First-principles data

SrCO3(100) (Pnma)/SrAu2O4(110) (I41/a) heterointerface, coincidence cell 2
functional: r2SCAN+rVV10 with HSE06 band edges
valence offset (film less substrate): -1.01 eV
conduction offset (film less substrate): 2.26 eV

Pnma MoO3(100) on Pm-3m LaAlO3(110)
functional: r2SCAN+rVV10 with HSE06 band edges
valence offset (film less substrate): -1.74 eV
conduction offset (film less substrate): -3.41 eV

CdS(110) (F-43m)/KSmS2(10-14) (R-3m) heterointerface
functional: r2SCAN+rVV10 with HSE06 band edges
remark: 4f levels left out
valence offset (film less substrate): 0.169 eV
conduction offset (film less substrate): -0.812 eV

Fm-3m CaO(100) on Fd-3m Ge(110), fit 2
functional: r2SCAN+rVV10 with HSE06 band edges
valence offset (film less substrate): -2.56 eV
conduction offset (film less substrate): 2.08 eV

BiOF(001) (P4/nmm)/WO3(001) (P4/nmm) heterointerface
functional: r2SCAN+rVV10 with HSE06 band edges
valence offset (film less substrate): 1.25 eV
conduction offset (film less substrate): 3.79 eV

YPO4(100) (I41/amd)/HgF2(111) (Fm-3m) heterointerface
functional: r2SCAN+rVV10 with HSE06 band edges
valence offset (film less substrate): -0.234 eV
conduction offset (film less substrate): 5.15 eV

NaMgF3(010) (Pnma)/Ba3SiO5(110) (I4/mcm) heterointerface
functional: r2SCAN+rVV10 with HSE06 band edges
valence offset (film less substrate): -4.49 eV
conduction offset (film less substrate): 0.175 eV

SrF2(111) (Fm-3m)/Sb2Te3(0001) (R-3m) heterointerface
functional: r2SCAN+rVV10 with HSE06 band edges
valence offset (film less substrate): -4.35 eV
conduction offset (film less substrate): 4.51 eV